Computed values

HfCp2Cl2 adsorbed on bare monoclinic WO3(001), molecular adsorbate, areal density 0.92 nm⁻²; RPBE-D3//r²SCAN+rVV10 (remark: not checked against measurements; at best metastable, as a reacted form is lower in r2SCAN+rVV10); adsorption energy, defined as E(adsorbate/surface) − E(surface) − E(free adsorbate) -0.99 eV
C (Fd-3m), Li on C's site, neutral, 3 unpaired electrons, 1e20 defects/cm³; r²SCAN + T-matrix and Boltzmann transport (remark: this method missed its lab check; leaves out scattering by the defect's spin or reorientation; rough, as an atom is too loosely held to be harmonic); mean phonon-defect scattering rate at 4 THz (mass perturbation only) 0.0074 ns⁻¹; mean phonon-defect scattering rate at 6 THz (mass perturbation only) 0.038 ns⁻¹; mean phonon-defect scattering rate at 8 THz (mass perturbation only) 0.12 ns⁻¹; mean phonon-defect scattering rate at 12 THz (mass perturbation only) 0.66 ns⁻¹; mean phonon-defect scattering rate at 16 THz (mass perturbation only) 2.7 ns⁻¹; mean phonon-defect scattering rate at 24 THz (mass perturbation only) 14 ns⁻¹